Simulation summary

Within DFT (LDA), La-substituted Pbca Hf0.5Zr0.5O2 (antipolar orthorhombic), La/(all cations) = 12.5%, compensating O vacancy site fraction = 3.12% (-2% biaxial strain relative to the polar phase's (001) plane, lowest-energy orientation for this phase, one Hf14Zr14La4O62 SQS cell) (remark: not checked against measurements) is found to have a minimum pseudocubic lattice parameter of 4.966 Å, an intermediate edge length of the pseudocubic cell of 5.123 Å and a largest of the three pseudocubic cell lengths of 5.262 Å. yttrium and phosphorus co-doped tetragonal-phase Hf0.5Zr0.5O2 (P42/nmc), at 3.12% and 3.12% of cation sites, respectively (stress-free, Hf15Zr15YPO64 SQS supercell, one configuration) was studied in DFT (LDA) (remark: not checked against measurements), where its minimum pseudocubic lattice parameter equals 5.023 Å, its intermediate edge length of the pseudocubic cell equals 5.032 Å and its largest of the three pseudocubic cell lengths equals 5.098 Å. polar orthorhombic (Pca21) Hf0.5Zr0.5O2 with Ba on 6.25% of the cation sites and compensating vacancies on 3.12% of the O sites (clamped to the polar phase's (111) plane at -2% biaxial strain, in its own lowest orientation, one quasi-random Hf15Zr15Ba2O62 cell) was studied in DFT (LDA) (remark: not checked against measurements), where its minimum pseudocubic lattice parameter equals 4.953 Å, its intermediate edge length of the pseudocubic cell equals 5.030 Å and its largest of the three pseudocubic cell lengths equals 5.201 Å. Within r2SCAN+rVV10, Y-substituted Pbca ZrO2 (antipolar orthorhombic), Y/(all cations) = 12.5%, compensating O vacancy site fraction = 3.12% (-2% biaxial strain relative to the polar phase's (001) plane, lowest-energy orientation for this phase, one Zr28Y4O62 SQS cell) (remark: not checked against measurements) is found to have a minimum pseudocubic lattice parameter of 4.999 Å, an intermediate edge length of the pseudocubic cell of 5.177 Å and a largest of the three pseudocubic cell lengths of 5.299 Å. (Sc,W)-codoped Hf0.5Zr0.5O2 in the non-polar Pbcn phase, with Sc on 12.5% and W on 6.25% of cation sites (stress-free, Hf13Zr13Sc4W2O64 SQS supercell, one configuration) was studied in DFT (PBEsol) (remark: not checked against measurements), where its minimum pseudocubic lattice parameter equals 4.914 Å, its intermediate edge length of the pseudocubic cell equals 5.191 Å and its largest of the three pseudocubic cell lengths equals 5.700 Å. tetragonal (P42/nmc) Hf0.5Zr0.5O2 with Mg on 3.12% of the cation sites and Ta on 6.25% of the cation sites (stress-free, one quasi-random Zr15Hf14Ta2MgO64 cell) was studied in DFT (r2SCAN) (remark: not checked against measurements), where its minimum pseudocubic lattice parameter equals 5.067 Å, its intermediate edge length of the pseudocubic cell equals 5.071 Å and its largest of the three pseudocubic cell lengths equals 5.222 Å. tetragonal (P42/nmc) Hf0.5Zr0.5O2 with La on 12.5% of the cation sites and Mo on 6.25% of the cation sites (stress-free, one quasi-random Hf13Zr13La4Mo2O64 cell) was studied in DFT (r2SCAN) (remark: not checked against measurements; the tetragonal cell is distorted, and is tetragonal only on average), where its minimum pseudocubic lattice parameter equals 5.160 Å, its intermediate edge length of the pseudocubic cell equals 5.163 Å and its largest of the three pseudocubic cell lengths equals 5.343 Å. Within DFT (LDA), polar orthorhombic (Pca21) ZrO2 with uncompensated vacancies on 1.56% of the O sites (clamped to the polar phase's (001) plane at +2% biaxial strain, in its own lowest orientation, Zr32O63 cell) (remark: not checked against measurements) is found to have a minimum pseudocubic lattice parameter of 4.942 Å, an intermediate edge length of the pseudocubic cell of 5.117 Å and a largest of the three pseudocubic cell lengths of 5.317 Å. Within DFT (LDA), Sr-substituted Pbca ZrO2 (antipolar orthorhombic), Sr/(all cations) = 6.25%, compensating O vacancy site fraction = 3.12% (+2% biaxial strain relative to the polar phase's (111) plane, lowest-energy orientation for this phase, one Zr30Sr2O62 SQS cell) (remark: not checked against measurements) is found to have a minimum pseudocubic lattice parameter of 5.074 Å, an intermediate edge length of the pseudocubic cell of 5.109 Å and a largest of the three pseudocubic cell lengths of 5.225 Å. Within DFT (PBEsol), tin-doped Hf0.5Zr0.5O2, antipolar orthorhombic phase (Pbca), dopant concentration 6.25% of cation sites (0% biaxial strain relative to the polar phase's (111) plane, lowest-energy orientation for this phase, one Hf15Zr15Sn2O64 SQS cell) (remark: not checked against measurements) is found to have a minimum pseudocubic lattice parameter of 5.016 Å, an intermediate edge length of the pseudocubic cell of 5.061 Å and a largest of the three pseudocubic cell lengths of 5.238 Å. cerium-doped HfO2, antipolar orthorhombic phase (Pbca), dopant concentration 12.5% of cation sites (0% biaxial strain relative to the polar phase's (111) plane, lowest-energy orientation for this phase, one Hf28Ce4O64 SQS cell) was studied in DFT (r2SCAN) (remark: not checked against measurements), where its minimum pseudocubic lattice parameter equals 5.079 Å, its intermediate edge length of the pseudocubic cell equals 5.124 Å and its largest of the three pseudocubic cell lengths equals 5.274 Å. Within DFT (LDA), monoclinic (P21/c) ZrO2 where Al occupies 3.12% of the cation sites and H occupies 1.56% of the anion sites (stress-free, Zr31AlO63H SQS supercell, one configuration) (remark: not checked against measurements) is found to have a minimum pseudocubic lattice parameter of 5.085 Å, an intermediate edge length of the pseudocubic cell of 5.161 Å and a largest of the three pseudocubic cell lengths of 5.251 Å. Within DFT (PBEsol), antipolar orthorhombic (Pbca) Hf0.75Zr0.25O2 with Mg on 3.12% of the cation sites and compensating vacancies on 1.56% of the O sites (stress-free, one quasi-random Hf23Zr8MgO63 cell) (remark: not checked against measurements) is found to have a minimum pseudocubic lattice parameter of 4.997 Å, an intermediate edge length of the pseudocubic cell of 5.064 Å and a largest of the three pseudocubic cell lengths of 5.219 Å. Na-doped tetragonal (P42/nmc) HfO2 with Na on 6.25% of cation sites and compensating vacancies on 4.69% of O sites (stress-free, Hf30Na2O61 SQS supercell, one configuration) was studied in r2SCAN+rVV10 (remark: not checked against measurements; the tetragonal cell is distorted, and is tetragonal only on average), where its minimum pseudocubic lattice parameter equals 5.076 Å, its intermediate edge length of the pseudocubic cell equals 5.085 Å and its largest of the three pseudocubic cell lengths equals 5.116 Å. Within DFT (PBEsol), tetragonal (P42/nmc) HfO2 with Ba on 6.25% of the cation sites and Ta on 12.5% of the cation sites (stress-free, one quasi-random Hf26Ta4Ba2O64 cell) (remark: not checked against measurements; the tetragonal cell is distorted, and is tetragonal only on average) is found to have a minimum pseudocubic lattice parameter of 5.106 Å, an intermediate edge length of the pseudocubic cell of 5.139 Å and a largest of the three pseudocubic cell lengths of 5.199 Å. antipolar orthorhombic (Pbca) ZrO2 with Se on 3.12% of the anion sites (stress-free, Zr32O62Se2 cell) was studied in DFT (PBEsol) (remark: not checked against measurements), where its minimum pseudocubic lattice parameter equals 5.068 Å, its intermediate edge length of the pseudocubic cell equals 5.101 Å and its largest of the three pseudocubic cell lengths equals 5.291 Å.